First-principles data

r2SCAN gives the CoRuP₂(001) surface [P2₁/m, #11] (5.8 Å thin film) an avg. NN distance rNN of 2.238 Å, a film thickness measured between the outermost atomic centers of 4.767 Å and a shortest nearest-neighbor distance of 2.165 Å.
PBEsol gives a Sb-on-S substitution (SbS) (site 1 of 3) in AgCu₂PS₄ [Pmn2₁, #31] (1 out of 16) (remark: doubtful) a total spin moment ms of the cell of 0.482 Bohr magnetons and a largest on-site spin moment of 0.077 Bohr magnetons.
HSE06 gives the PdAg₂(001) surface [I4/mmm, #139] (5.9 Å thin film) a N(E) within ~0.2 eV of EF of 0.245 states/eV per atom.
r2SCAN predicts that the Zr₂Sn(001) surface [Pnma, #62] (4.6 Å thin film) has a calculated E_gap of 0.00 eV.
PBEsol predicts that the Y₆Bi₅Te(010) surface [C2/m, #12] (19.8 Å thin film) has a surface energy of 1.09 J m-2.
r2SCAN predicts that the CrCo₄(001) surface [I4/m, #87] (5.2 Å thin film) (remark: doubtful: the cells may be in different spin or electronic states, so their differences needn't come from the stated change) has a magnetic moment per atom of 2.21 Bohr magnetons per atom.
HSE06 gives the TiAgAl₂(110) surface [P4mm, #99] (6.3 Å thin film) a calculated E_gap of 0.00 eV.
PET-OMAD-S (machine-learned potential) predicts that Na2CdBr4 [Cmmm] has a heat of formation of -1.37 eV per atom.